ordered Cd0.5Zn0.5Te (space group P3m1)
functional: MACE-MPA-0 (machine-learned potential)
elastic constant C44: 12.57 GPa
Poisson's ratio (Voigt–Reuss–Hill average): 0.328
longitudinal acoustic velocity (polycrystalline average): 3.312 km/s
polycrystalline transverse sound velocity: 1.676 km/s
Debye temperature from elastic constants: 174.0 K

AlNTi2 (space group P6_3/mmc), cobalt replacing titanium (Co_Ti), 1/16 substitution
functional: HSE06 hybrid DFT
ΔE_sub: 2.28 eV

InAsF6 (space group R-3)
functional: MACE-MPA-0 (machine-learned potential)
remark: doubtful
volume per atom: 17.4 Å³ per atom

ordered Cd0.6Hg0.4Se0.2Te0.8 (space group R3m), (11-20) slab, 4.5 Å slab
functional: BEEF-vdW
CBM depth below vacuum: 3.91 eV

CdPd3Y3Zn2 (space group Amm2)
functional: PET-MAD-S 1.6 (machine-learned potential)
bulk elastic modulus: 83 GPa

ordered Ba2Sn0.5Ge0.5P2 (space group P2_1)
functional: PET-MAD-S 1.6 (machine-learned potential)
formation energy: -1.02 eV per atom

AlBa3O5 (space group I4/mcm), zinc replacing aluminum (Zn_Al), 1/8 substitution
functional: r2SCAN meta-GGA
ΔE_sub: 6.30 eV

LaMn4Si4Y (space group P4/mmm), rhenium replacing manganese (Re_Mn), 1/12 substitution
functional: DFT (PBEsol)
D(E) averaged from about 0.4 eV below to about 0.4 eV above EF: 0.641 states/eV per atom
degree of spin polarisation around EF: -9.60 %
total spin moment ms of the cell: 19.48 μB
largest atomic spin magnetic moment: 2.114 μB

Ca4NSb2 (space group I4/mmm)
functional: DFT-LDA
remark: doubtful: it includes the strain energy of another functional's geometry
formation energy: -1.15 eV per atom

Ag2Nb3Se6Te (space group Amm2), (010) slab, 5.1 Å slab
functional: MACE-MPA-0 (machine-learned potential)
surface energy γ: 0.79 J/m²

AuFeZn (space group P4/nmm), molybdenum replacing iron (Mo_Fe), 1/8 substitution
functional: SevenNet-l3i5 (machine-learned potential)
remark: doubtful: it relaxed to a cell whose proportions differ from the given one's by over 8%
ΔE_sub: 0.30 eV

GeHg2Se4 (space group I-4), lithium replacing mercury (Li_Hg) (site 2 of 2), 1/10 substitution
functional: DFT (PBEsol)
ΔE_sub: -0.73 eV

AuPd2Sn4 (space group R-3m), (10-11) slab, 11.2 Å slab
functional: vdW-DF-cx
remark: doubtful: it includes the strain energy of another functional's geometry
surface energy γ: 0.87 J/m²

Al2Au2Y (space group I4/mmm)
functional: TM
remark: doubtful: it includes the strain energy of another functional's geometry
formation energy: -0.62 eV per atom

Ag4Al7 (space group P1)
functional: r2SCAN meta-GGA
D(E) averaged from about 0.4 eV below to about 0.4 eV above EF: 0.300 states/eV per atom

ordered Hf0.5Ti0.5TaPtS6 (space group P1)
functional: r2SCAN+D3(BJ)
volume per atom: 19.9 Å³ per atom